- OH-terminated amorphous SiO<sub>2</sub> (4.1 OH nm⁻²), reaction [C2H5O]* + MoOCl4 → Cl* + [C2H5O]MoOCl3 at a full inhibitor layer of ethanol (bound by EtOH + OH* → C2H5O* + H2O; 3.4 per nm²), 1.45 nm² cell, gas at 10 Pa: transition-state theory on r2SCAN+rVV10 (remark: not checked against measurements; an unconfirmed saddle; one patch of a glass that a learned potential made; the slab has a lower form; with estimated vibrations) log10 of the net rate per site in s⁻¹, ignoring competing reactions (250 °C) -5.6, log10 of the net rate per site in s⁻¹, ignoring competing reactions (400 °C) -4.6, log10 of the net rate per site in s⁻¹, ignoring competing reactions (550 °C) -3.9
- a-Si<sub>3</sub>N<sub>4</sub> with an areal density of 4.3 per nm² for NH<sub>2</sub> and 4.3 per nm² for NH, reaction [CO2]H* + RuO4 → [CO2]ORuO2(OH)* at a full inhibitor layer of HCOOH (bound by HCOOH + NH2* → CHO2* + NH3; 4.3 per nm²), 1.16 nm² cell, gas at 10 Pa: transition-state theory on optB88-vdW//r2SCAN+rVV10 (remark: not checked against measurements; its edge-sharing tetrahedra may be unusually reactive; one patch of a glass that a learned potential made; the slab has a lower form; with estimated vibrations) log10 of the net rate per site in s⁻¹, ignoring competing reactions (150 °C) -2.4, log10 of the net rate per site in s⁻¹, ignoring competing reactions (250 °C) -2.0, log10 of the net rate per site in s⁻¹, ignoring competing reactions (350 °C) -1.7
- clean ruthenium (0001) surface, reaction Hf(NMe2)4 → C8H23HfN4* + H* (by C-H scission; Hf(NMe2)4 = tetrakis(dimethylamido)hafnium) at a full inhibitor layer of CF3COOH (bound by CF3COOH → C2O2F3* + ½ H2; 6.3 per nm²), less one molecule per cell,, 1.57 nm² cell, gas at 10 Pa: transition-state theory on r2SCAN+rVV10 (remark: not checked against measurements; assumes that the H is carried off; the adsorbed precursor is ionized, so this holds only at about one per cell; with estimated vibrations) log10 of the net rate per site in s⁻¹, ignoring competing reactions (150 °C) -5.0, log10 of the net rate per site in s⁻¹, ignoring competing reactions (250 °C) -5.3, log10 of the net rate per site in s⁻¹, ignoring competing reactions (350 °C) -5.5